{"formula": "Co1 Sn2 Y6", "sg": "P31m, #157", "xc": "PBEsol", "remark": "doubtful: the average over energy may be far from the value at the Fermi level itself, and can even change the other way", "density of states within about 0.4 eV of the Fermi energy [states/eV per atom]": 1.242}
{"formula": "Si1 W1", "sg": "P4/nmm, #129", "case": "silicon-site arsenic (AsSi), site fraction 1/16", "xc": "vdW-DF-C09", "density of states within about 0.4 eV of the Fermi energy [states/eV per atom]": 0.296}
{"formula": "Co2 Fe1 Mn3 Pt4", "sg": "Amm2, #38", "xc": "BEEF-vdW", "remark": "not the ground state", "density of states within about 0.4 eV of the Fermi energy [states/eV per atom]": 1.015, "DOS spin polarization near E_F [%]": -9.53, "largest local magnetic moment (spin contribution) [Bohr magnetons]": 3.716}
{"formula": "Sc2Pd2Ga", "sg": "Immm", "case": "neutral Ga interstitial, 30-atom cell", "xc": "SOGGA", "density of states within about 0.4 eV of the Fermi energy [states/eV per atom]": 0.661}
{"formula": "NiAs-type aluminum monophosphide", "case": "aluminum-site tin (SnAl), site fraction 1/36", "xc": "r2SCAN", "density of states within about 0.4 eV of the Fermi energy [states/eV per atom]": 0.151}
{"formula": "Pd1 Sb1 Sr1", "sg": "P6₃/mmc, #194", "case": "palladium-site silver (AgPd), site fraction 1/12", "xc": "r2SCAN", "density of states within about 0.4 eV of the Fermi energy [states/eV per atom]": 0.537}
{"formula": "In1 Mg14 Sn1", "sg": "P4/mmm, #123", "case": "neutral magnesium vacancy (VMg) (site 3 of 5), supercell of 32 atoms", "xc": "HSEsol", "density of states within about 0.4 eV of the Fermi energy [states/eV per atom]": 0.355}
{"formula": "Pd3Ag13", "sg": "Amm2", "xc": "r2SCAN+SOC", "density of states within about 0.4 eV of the Fermi energy [states/eV per atom]": 0.248}